Relaxed structures from a DFT study of interstitial C at the coincidence interface of Al3Sc(111) with N-terminated wurtzite AlN(000-1)

They can include metastable forms and reference structures, such as a clean host or a free molecule. Learned potentials proposed many of the starting structures, and made any amorphous part.

A slab (Al133CN52Sc27, net moment 6.4 μB), relaxed in r2SCAN with the first 42 atoms held:
213
Lattice="11.5584 0 0 -5.7792 10.0099 0 0 0 37.7" pbc="T T F"
N 8.093 0.797 13.529
N -0.288 1.554 13.53
Al 9.463 2.091 13.466
N 9.018 3.924 13.533
N 5.02 0.044 13.587
N 2.839 2.342 13.647
N 5.932 3.157 13.574
N 0.586 4.606 13.583
N 3.678 5.422 13.57
N 6.767 6.238 13.65
N -1.651 6.96 13.588
N 1.432 7.695 13.643
N 4.521 8.515 13.576
N -3.883 9.276 13.588
Al 3.24 0.523 14.183
Al 6.345 1.363 14.18
Al 1.031 2.829 14.208
Al 4.173 3.673 14.19
Al 7.252 4.425 14.202
Al -1.172 5.153 14.186
Al 1.919 5.875 14.188
Al 4.947 6.727 14.184
Al -3.413 7.491 14.183
Al -0.34 8.261 14.179
Al 2.761 9.023 14.195
Al 5.872 9.765 14.184
Al -2.12 7.066 16.731
Al -3.563 9.593 16.725
Al -0.656 9.577 16.728
Al 6.552 2.018 16.8
Al 0.74 2.106 16.828
Sc 3.612 2.074 16.824
Al 5.075 4.538 16.765
Al 7.989 4.525 16.83
Al -0.712 4.599 16.801
Al 2.209 4.629 16.763
Sc 6.587 7.032 16.822
Sc 0.801 7.121 16.827
Al 3.72 7.064 16.758
Al 2.271 9.589 16.826
Al 5.16 9.605 16.795
Sc 9.444 2.069 16.915
N 3.24 0.551 6.542
N 4.124 3.632 6.534
N 1.892 5.927 6.54
N 5.008 6.716 6.501
N -3.433 7.481 6.543
N -0.328 8.249 6.52
N 6.351 1.312 6.553
N 0.998 2.846 6.59
N 7.237 4.4 6.554
N -1.213 5.171 6.565
N 2.786 9.017 6.559
N 5.895 9.795 6.615
Al 5.069 0.016 6.836
N 9.461 2.09 6.814
Al 0.519 4.604 6.849
Al -1.601 6.952 6.843
Al 4.616 8.489 6.845
Al 8.087 0.833 6.873
Al -0.296 1.562 6.859
Al 2.733 2.363 6.864
Al 5.918 3.054 6.857
Al 9.06 3.91 6.875
Al 3.72 5.474 6.853
Al 6.728 6.217 6.852
Al 1.394 7.745 6.859
Al -3.929 9.295 6.878
N 4.982 0.037 8.81
Al 9.452 2.083 8.833
N 2.843 2.329 8.798
N 5.896 3.166 8.798
N 0.59 4.684 8.816
N 3.657 5.402 8.8
N 6.806 6.215 8.793
N -1.681 6.985 8.814
N 1.465 7.715 8.797
N 4.523 8.494 8.816
N -3.842 9.263 8.815
N 8.104 0.757 8.888
N 8.976 3.917 8.888
N -0.307 1.581 8.965
Al 6.319 1.326 9.183
Al 1.042 2.874 9.185
Al -1.202 5.192 9.195
Al 5 6.709 9.203
Al -0.334 8.254 9.206
Al 5.893 9.767 9.173
Al 3.244 0.542 9.295
Al 4.126 3.63 9.287
Al 7.219 4.434 9.29
Al 1.899 5.936 9.291
Al -3.424 7.479 9.295
Al 2.779 8.988 9.296
N 6.309 1.343 11.149
N 3.227 0.55 11.217
N 1.07 2.87 11.162
N 4.128 3.632 11.203
N 7.208 4.443 11.203
N -1.182 5.19 11.159
N 1.904 5.939 11.209
N 5.007 6.704 11.169
N -3.436 7.475 11.218
N -0.317 8.253 11.18
N 2.762 8.981 11.21
N 5.908 9.738 11.151
Al 8.073 0.78 11.544
Al -0.274 1.557 11.46
N 9.448 2.096 11.456
Al 5.014 0.041 11.64
Al 9.009 3.948 11.552
Al 0.578 4.636 11.643
Al -1.644 6.965 11.643
Al 4.556 8.501 11.639
Al 2.809 2.349 11.678
Al 5.908 3.131 11.656
Al 3.682 5.429 11.652
Al 6.768 6.224 11.68
Al 1.436 7.714 11.678
Al -3.891 9.273 11.656
Al 0.765 5.407 19.149
Al 5.121 7.924 19.149
Sc 0.805 0.429 19.223
Al 3.677 0.388 19.166
Sc 6.567 0.368 19.223
Al 9.47 0.384 19.203
Al -0.662 2.932 19.204
Al 2.207 2.934 19.169
Al 5.12 2.894 19.15
Al 7.975 2.896 19.205
Sc -2.147 5.418 19.226
Sc 3.669 5.409 19.225
Al 6.543 5.381 19.17
Al -3.547 7.925 19.167
Al -0.683 7.911 19.166
Al 2.255 7.911 19.17
Sc 0.78 3.751 21.546
Sc -2.107 8.744 21.54
Al -0.656 1.24 21.569
Al 2.225 1.241 21.558
Al 5.115 1.23 21.552
Al 8.003 1.231 21.575
Al -2.115 3.747 21.576
Al 3.666 3.744 21.557
Sc 6.548 3.735 21.556
Al -3.559 6.24 21.559
Al -0.671 6.244 21.556
Al 2.231 6.243 21.556
Al 5.113 6.238 21.56
Al 0.784 8.743 21.558
Sc 3.679 8.74 21.551
Al -4.992 8.75 21.555
Al 0.779 2.072 23.919
Sc 3.671 2.079 23.913
Al 6.565 2.075 23.942
Sc 9.455 2.072 23.943
Al -0.662 4.574 23.935
Al 2.229 4.576 23.919
Al 5.12 4.57 23.93
Al 8.006 4.57 23.933
Al -2.108 7.07 23.914
Sc 0.788 7.077 23.915
Al 3.675 7.076 23.922
Sc 6.556 7.071 23.919
Al -3.555 9.582 23.908
Al -0.659 9.585 23.912
Al 2.228 9.581 23.936
Al 5.116 9.582 23.924
Al 3.667 0.427 26.245
Al -3.567 7.902 26.248
Al -0.656 7.915 26.237
Sc 0.776 0.402 26.281
Sc 6.545 0.399 26.305
Al 9.439 0.414 26.334
Al -0.684 2.906 26.328
Al 2.218 2.907 26.277
Al 5.116 2.904 26.304
Al 8.002 2.902 26.326
Sc -2.098 5.413 26.314
Al 0.798 5.425 26.281
Sc 3.682 5.405 26.294
Al 6.573 5.395 26.294
Al 2.22 7.895 26.3
Al 5.117 7.913 26.287
Sc -2.132 8.768 28.522
Sc 0.795 3.762 28.594
Sc 3.675 8.729 28.648
Al 2.181 1.242 28.685
Al 5.15 1.261 28.698
Al 3.683 3.766 28.699
Sc 6.554 3.751 28.703
Al -3.516 6.189 28.69
Al 2.295 6.226 28.698
Al 5.138 6.224 28.677
Al -0.609 6.269 28.679
Al -4.989 8.757 28.652
Al 0.819 8.783 28.695
Al -0.685 1.238 28.802
Al 8.031 1.268 28.78
Al -2.103 3.712 28.837
C -0.577 7.93 29.898
Sc 3.742 2.066 31
Al -2.043 7.019 31.018
Al 3.818 7.013 31.022
Sc 6.655 7.007 30.985
Al 5.286 9.553 30.982
Al 0.812 2.036 31.061
Al 2.285 4.541 31.146
Al -0.48 4.585 31.071
Al 5.007 4.638 31.09
Sc 0.934 7.108 31.142
Al -3.592 9.609 31.085
Al -0.81 9.566 31.074

A slab (Al133N52Sc27, net moment 6.4 μB), relaxed in r2SCAN with the first 42 atoms held:
212
Lattice="11.5584 0 0 -5.7792 10.0099 0 0 0 37.7" pbc="T T F"
N 8.093 0.797 13.529
N -0.288 1.554 13.53
Al 9.463 2.091 13.466
N 9.018 3.924 13.533
N 5.02 0.044 13.587
N 2.839 2.342 13.647
N 5.932 3.157 13.574
N 0.586 4.606 13.583
N 3.678 5.422 13.57
N 6.767 6.238 13.65
N -1.651 6.96 13.588
N 1.432 7.695 13.643
N 4.521 8.515 13.576
N -3.883 9.276 13.588
Al 3.24 0.523 14.183
Al 6.345 1.363 14.18
Al 1.031 2.829 14.208
Al 4.173 3.673 14.19
Al 7.252 4.425 14.202
Al -1.172 5.153 14.186
Al 1.919 5.875 14.188
Al 4.947 6.727 14.184
Al -3.413 7.491 14.183
Al -0.34 8.261 14.179
Al 2.761 9.023 14.195
Al 5.872 9.765 14.184
Al -2.12 7.066 16.731
Al -3.563 9.593 16.725
Al -0.656 9.577 16.728
Al 6.552 2.018 16.8
Al 0.74 2.106 16.828
Sc 3.612 2.074 16.824
Al 5.075 4.538 16.765
Al 7.989 4.525 16.83
Al -0.712 4.599 16.801
Al 2.209 4.629 16.763
Sc 6.587 7.032 16.822
Sc 0.801 7.121 16.827
Al 3.72 7.064 16.758
Al 2.271 9.589 16.826
Al 5.16 9.605 16.795
Sc 9.444 2.069 16.915
N 3.24 0.551 6.542
N 4.124 3.631 6.534
N 1.892 5.927 6.54
N 5.008 6.716 6.501
N -3.433 7.481 6.543
N -0.328 8.248 6.52
N 6.351 1.312 6.553
N 0.998 2.846 6.59
N 7.237 4.399 6.554
N -1.214 5.17 6.566
N 2.786 9.017 6.559
N 5.895 9.795 6.615
Al 5.07 0.016 6.835
N 9.461 2.09 6.814
Al 0.518 4.604 6.849
Al -1.601 6.952 6.843
Al 4.616 8.488 6.845
Al 8.087 0.833 6.873
Al -0.296 1.562 6.859
Al 2.733 2.362 6.863
Al 5.918 3.053 6.857
Al 9.06 3.909 6.875
Al 3.72 5.473 6.853
Al 6.728 6.217 6.851
Al 1.393 7.744 6.859
Al -3.929 9.295 6.878
N 4.981 0.037 8.81
Al 9.452 2.083 8.833
N 2.843 2.329 8.798
N 5.895 3.166 8.797
N 0.59 4.684 8.816
N 3.657 5.402 8.8
N 6.806 6.215 8.793
N -1.682 6.985 8.814
N 1.465 7.715 8.797
N 4.523 8.494 8.816
N -3.842 9.263 8.815
N 8.104 0.757 8.889
N 8.976 3.917 8.889
N -0.308 1.581 8.966
Al 6.318 1.326 9.183
Al 1.042 2.874 9.185
Al -1.202 5.192 9.195
Al 5 6.709 9.203
Al -0.334 8.254 9.205
Al 5.893 9.766 9.172
Al 3.244 0.541 9.296
Al 4.125 3.629 9.287
Al 7.218 4.434 9.29
Al 1.899 5.936 9.291
Al -3.424 7.479 9.295
Al 2.779 8.988 9.296
N 6.309 1.343 11.149
N 3.227 0.55 11.217
N 1.07 2.87 11.162
N 4.128 3.632 11.204
N 7.208 4.442 11.202
N -1.182 5.19 11.159
N 1.904 5.939 11.21
N 5.007 6.704 11.169
N -3.436 7.475 11.218
N -0.317 8.253 11.18
N 2.762 8.981 11.209
N 5.908 9.738 11.151
Al 8.073 0.78 11.544
Al -0.274 1.557 11.459
N 9.448 2.096 11.456
Al 5.015 0.04 11.64
Al 9.009 3.947 11.551
Al 0.578 4.636 11.643
Al -1.644 6.965 11.643
Al 4.556 8.501 11.638
Al 2.809 2.349 11.678
Al 5.908 3.13 11.656
Al 3.682 5.429 11.652
Al 6.768 6.224 11.681
Al 1.436 7.714 11.678
Al -3.891 9.273 11.656
Al 0.766 5.407 19.149
Al 5.121 7.923 19.15
Sc 0.806 0.429 19.222
Al 3.676 0.388 19.167
Sc 6.567 0.367 19.222
Al 9.47 0.384 19.203
Al -0.662 2.932 19.204
Al 2.207 2.934 19.17
Al 5.12 2.895 19.151
Al 7.975 2.897 19.205
Sc -2.147 5.419 19.224
Sc 3.67 5.409 19.226
Al 6.544 5.381 19.171
Al -3.548 7.925 19.168
Al -0.683 7.912 19.166
Al 2.256 7.91 19.169
Sc 0.781 3.752 21.547
Sc -2.107 8.744 21.541
Al -0.656 1.239 21.565
Al 2.226 1.241 21.559
Al 5.115 1.23 21.554
Al 8.002 1.231 21.57
Al -2.116 3.748 21.57
Al 3.667 3.743 21.559
Sc 6.548 3.735 21.557
Al -3.559 6.241 21.56
Al -0.672 6.245 21.555
Al 2.231 6.243 21.558
Al 5.114 6.237 21.562
Al -4.993 8.749 21.556
Al 0.783 8.743 21.557
Sc 3.678 8.739 21.552
Al 0.78 2.07 23.915
Sc 3.672 2.076 23.922
Al 6.563 2.078 23.94
Sc 9.454 2.073 23.931
Al -0.665 4.571 23.928
Al 2.231 4.577 23.919
Al 5.12 4.569 23.938
Al 8.005 4.571 23.932
Al -2.107 7.071 23.913
Sc 0.786 7.076 23.913
Al 3.674 7.074 23.927
Sc 6.558 7.071 23.925
Al -3.553 9.58 23.909
Al -0.657 9.585 23.912
Al 2.229 9.583 23.933
Al 5.118 9.581 23.919
Sc 0.782 0.395 26.269
Al 3.675 0.413 26.268
Sc 6.556 0.412 26.288
Al 9.45 0.421 26.316
Al -0.689 2.89 26.313
Al 2.22 2.901 26.28
Al 5.114 2.905 26.32
Al 8 2.905 26.33
Sc -2.105 5.402 26.291
Al 0.783 5.409 26.274
Sc 3.672 5.41 26.3
Al 6.568 5.394 26.307
Al -3.555 7.899 26.265
Al -0.649 7.916 26.259
Al 2.219 7.917 26.295
Al 5.119 7.909 26.29
Sc -2.109 8.738 28.535
Sc 0.78 3.744 28.585
Al -0.634 6.272 28.633
Sc 3.671 8.738 28.636
Al 2.203 1.218 28.676
Al 5.156 1.217 28.73
Al 8.04 1.277 28.747
Sc 6.537 3.747 28.743
Al 3.667 3.772 28.708
Al -3.492 6.198 28.708
Al 2.251 6.246 28.688
Al 5.123 6.23 28.686
Al -4.969 8.743 28.65
Al 0.786 8.814 28.687
Al -0.691 1.236 28.776
Al -2.104 3.695 28.801
Al 0.817 2.023 31.002
Sc 3.716 2.083 31.018
Al -0.552 4.715 30.957
Sc 6.629 6.998 31
Al -2.012 7.079 31.005
Al 3.755 7.054 31.013
Sc 0.837 7.184 31.003
Al 5.302 9.563 30.965
Al 2.195 4.579 31.135
Al 4.923 4.677 31.115
Al -0.802 9.533 31.088
Al -3.552 9.595 31.08

A slab (Al133CN52Sc27, net moment 0.2 μB), relaxed in r2SCAN with the first 42 atoms held:
213
Lattice="11.5584 0 0 -5.7792 10.0099 0 0 0 37.7" pbc="T T F"
N 8.093 0.797 13.529
N -0.288 1.554 13.53
Al 9.463 2.091 13.466
N 9.018 3.924 13.533
N 5.02 0.044 13.587
N 2.839 2.342 13.647
N 5.932 3.157 13.574
N 0.586 4.606 13.583
N 3.678 5.422 13.57
N 6.767 6.238 13.65
N -1.651 6.96 13.588
N 1.432 7.695 13.643
N 4.521 8.515 13.576
N -3.883 9.276 13.588
Al 3.24 0.523 14.183
Al 6.345 1.363 14.18
Al 1.031 2.829 14.208
Al 4.173 3.673 14.19
Al 7.252 4.425 14.202
Al -1.172 5.153 14.186
Al 1.919 5.875 14.188
Al 4.947 6.727 14.184
Al -3.413 7.491 14.183
Al -0.34 8.261 14.179
Al 2.761 9.023 14.195
Al 5.872 9.765 14.184
Al -2.12 7.066 16.731
Al -3.563 9.593 16.725
Al -0.656 9.577 16.728
Al 6.552 2.018 16.8
Al 0.74 2.106 16.828
Sc 3.612 2.074 16.824
Al 5.075 4.538 16.765
Al 7.989 4.525 16.83
Al -0.712 4.599 16.801
Al 2.209 4.629 16.763
Sc 6.587 7.032 16.822
Sc 0.801 7.121 16.827
Al 3.72 7.064 16.758
Al 2.271 9.589 16.826
Al 5.16 9.605 16.795
Sc 9.444 2.069 16.915
N 2.35 6.29 6.241
C 3.332 7.235 6.166
N 2.98 8.577 6.301
N 4.696 6.836 6.363
N 6.369 1.271 6.515
N 1.037 2.857 6.535
N 4.157 3.543 6.536
N -1.257 5.174 6.537
N -3.501 7.475 6.52
N -0.379 8.239 6.515
N -5.589 9.862 6.545
N 3.258 0.544 6.553
N 7.188 4.396 6.551
Al 5.067 0.009 6.838
Al -0.257 1.591 6.845
N 9.483 2.101 6.782
Al 5.915 3.058 6.815
Al 8.963 3.935 6.832
Al 6.745 6.137 6.811
Al -1.645 6.948 6.843
Al 8.087 0.917 6.859
Al 2.786 2.373 6.852
Al 0.361 4.475 6.875
Al 3.743 5.227 6.921
Al 1.309 7.764 6.865
Al -3.901 9.313 6.886
Al 4.742 8.662 6.96
N 0.609 4.699 8.75
N 6.727 6.259 8.729
N 4.984 0.031 8.815
N 8.127 0.717 8.793
Al 9.471 2.085 8.823
N 2.813 2.303 8.822
N 5.912 3.097 8.83
N 3.681 5.413 8.818
N -1.714 6.976 8.811
N 1.453 7.715 8.774
N 4.569 8.515 8.838
N -3.843 9.265 8.822
N -0.292 1.588 8.935
N 8.999 3.902 8.908
Al 6.333 1.303 9.191
Al 1.056 2.873 9.209
Al 4.144 3.587 9.233
Al 7.203 4.419 9.166
Al -1.208 5.191 9.192
Al -0.353 8.244 9.202
Al -5.63 9.798 9.249
Al 3.247 0.54 9.304
Al 1.911 5.945 9.283
Al 4.985 6.721 9.293
Al -3.456 7.478 9.289
Al 2.783 8.972 9.288
N 3.233 0.543 11.228
N 6.333 1.318 11.152
N 1.063 2.88 11.169
N 4.13 3.624 11.189
N 7.204 4.455 11.15
N -1.171 5.189 11.151
N 1.903 5.936 11.198
N 5.003 6.71 11.205
N -3.447 7.466 11.212
N -0.322 8.244 11.178
N 2.766 8.978 11.197
N 5.916 9.754 11.182
Al -0.269 1.569 11.506
N 9.449 2.082 11.453
Al 9 3.941 11.492
Al 5.021 0.033 11.64
Al 8.078 0.767 11.579
Al 5.918 3.13 11.614
Al 3.68 5.41 11.65
Al -1.649 6.958 11.638
Al 2.816 2.349 11.665
Al 0.576 4.641 11.658
Al 6.771 6.209 11.69
Al 1.431 7.709 11.676
Al 4.558 8.509 11.657
Al -3.879 9.268 11.666
Sc 0.806 0.428 19.223
Al 3.675 0.388 19.168
Sc 6.567 0.367 19.22
Al 9.471 0.384 19.202
Al -0.662 2.931 19.205
Al 2.207 2.934 19.171
Al 5.119 2.895 19.152
Al 7.976 2.896 19.205
Sc -2.148 5.419 19.224
Al 0.766 5.408 19.151
Sc 3.67 5.41 19.224
Al 6.544 5.381 19.172
Al -3.547 7.925 19.17
Al -0.683 7.911 19.167
Al 2.255 7.909 19.17
Al 5.122 7.923 19.151
Al 5.113 1.232 21.55
Sc -2.107 8.744 21.55
Al -0.654 1.238 21.568
Al 2.225 1.242 21.558
Al 8.005 1.233 21.564
Al -2.115 3.748 21.57
Al 3.666 3.745 21.557
Sc 6.547 3.733 21.557
Sc 0.782 3.752 21.55
Al -3.56 6.24 21.564
Al -0.671 6.244 21.554
Al 2.234 6.241 21.557
Al 5.117 6.239 21.563
Al -4.993 8.748 21.56
Al 0.784 8.74 21.552
Sc 3.677 8.739 21.552
Al 0.779 2.071 23.921
Sc 3.671 2.074 23.915
Al 6.564 2.081 23.932
Sc 9.452 2.074 23.934
Al -0.665 4.571 23.931
Al 2.229 4.577 23.922
Al 5.114 4.577 23.923
Al 8.003 4.572 23.93
Al -2.111 7.071 23.918
Sc 0.784 7.076 23.912
Al 3.679 7.07 23.916
Sc 6.564 7.073 23.943
Al -3.558 9.578 23.91
Al -0.66 9.583 23.913
Al 2.23 9.583 23.923
Al 5.12 9.58 23.919
Sc 0.78 0.395 26.278
Al 3.665 0.386 26.255
Sc 6.569 0.419 26.254
Al 9.463 0.417 26.311
Al -0.681 2.895 26.319
Al 2.234 2.894 26.289
Al 5.125 2.93 26.283
Al 8.002 2.917 26.326
Sc -2.106 5.403 26.288
Al 0.786 5.419 26.279
Sc 3.675 5.414 26.298
Al 6.568 5.382 26.317
Al -3.541 7.906 26.308
Al -0.671 7.915 26.257
Al 2.243 7.915 26.265
Al 5.121 7.911 26.305
Al 4.997 1.309 28.487
Al 0.79 8.654 28.481
Sc 0.795 3.745 28.6
Al -0.645 6.255 28.639
Al 2.193 1.215 28.687
Al 8.142 1.334 28.684
Al 3.661 3.787 28.709
Al -3.54 6.205 28.681
Al 2.246 6.241 28.684
Al 5.109 6.224 28.693
Al -4.976 8.747 28.669
Sc 3.659 8.747 28.654
Sc -2.056 8.77 28.684
Al -0.659 1.234 28.785
Al -2.08 3.737 28.8
Sc 6.536 3.712 28.788
Al 6.391 0.341 30.502
Sc 3.807 2 30.959
Al -0.468 4.675 31.026
Al -2.127 6.825 30.953
Al 3.698 7.024 31.029
Sc 6.578 6.995 31.009
Sc 0.782 7.275 30.951
Al 5.254 9.571 30.977
Al 0.847 2.034 31.054
Al 4.91 4.648 31.139
Al -3.65 9.583 31.084
Al 2.224 4.589 31.156
